compound & system & theory & net Bader charge of the adsorbate [e] & change in work function due to adsorption [eV] & harmonic ν$_{max}$ of the adsorbate [cm⁻¹] \\
\hline
NH$_{2}$NH/Ru(0001) with 2.5 acac nm⁻² preadsorbed & 1.59 nm² cell, acac: acetylacetonate & rev-vdW-DF2 & -0.20 & -0.43 & 3290 \\